First-principles data

Zn₃Ti electrode on a-HfO₂ by r2SCAN (remark: a learned potential made the glass) -> Φm,vac (separated metal slab) 3.84 eV, unrelaxed work of adhesion 1.56 J/m²
Ni₃Ti electrode on a-Al₂O₃ by r2SCAN (remark: a learned potential made the glass) -> Φm,vac (separated metal slab) 4.01 eV, unrelaxed work of adhesion 2.02 J/m²
TiW electrode on a-HfO₂ by r2SCAN (remark: a learned potential made the glass) -> Φm,vac (separated metal slab) 3.53 eV, unrelaxed work of adhesion 3.86 J/m²
Ag electrode on a-ZrO₂ by r2SCAN (remark: a learned potential made the glass) -> Φm,vac (separated metal slab) 4.05 eV, unrelaxed work of adhesion 0.507 J/m²
OsSn electrode on a-ZrO₂ by r2SCAN (remark: a learned potential made the glass) -> Φm,vac (separated metal slab) 4.42 eV, unrelaxed work of adhesion 0.353 J/m²
CoTi electrode on a-ZrO₂ by r2SCAN (remark: a learned potential made the glass) -> Φm,vac (separated metal slab) 3.62 eV, unrelaxed work of adhesion 3.80 J/m²
Al3Mn on amorphous ZrO2 by r2SCAN (remark: a learned potential made the glass) -> Φm,vac (separated metal slab) 4.19 eV, unrelaxed work of adhesion 1.85 J/m²